Calculated properties

| Crystal | Symmetry | Case | Method | Result |
|---|---|---|---|---|
| tetragonal Pb4ZnS3Se2 | I4mm, No. 107 | - | DD-r2SCANH | calculated band gap 0.95 eV |
| Zr6CSb | R-3 | on the lattice of Ti6CSb | r2SCAN+rVV10 | density of states within about 0.2 eV of the Fermi level 0.724 states/eV per atom |